First-principles data

[PBE+D3(BJ)] Mo3SeTe7W (space group #6): volume = 23.6 Å3/atom